First-principles data

* amorphous HfO2 with 6.7 OH per nm², then modified (OH replaced by F: 0.8 per nm²), recoil ejection of HfF from the surface, 15.4 eV center-of-mass recoil of HfF along the outward normal, with its Hf atom 1.67 Å below the highest atom and 6 Hf-O bonds to the substrate, cell area 1.19 nm², T = 0 K, one trajectory: r2SCAN molecular dynamics (remark: may be off, as the trajectory didn't conserve energy well; the fragment may still share charge with the slab where its flight was stopped; a learned potential made the glass) force pulling the HfF fragment back toward the surface at 13.3 fs 5.71 eV/Å, force pulling the HfF fragment back toward the surface at 28.3 fs 5.44 eV/Å, force pulling the HfF fragment back toward the surface at 44.8 fs 4.57 eV/Å, force pulling the HfF fragment back toward the surface at 64.3 fs -1.31 eV/Å, force pulling the HfF fragment back toward the surface at 82.3 fs 6.30 eV/Å, force pulling the HfF fragment back toward the surface at 107.8 fs 3.16 eV/Å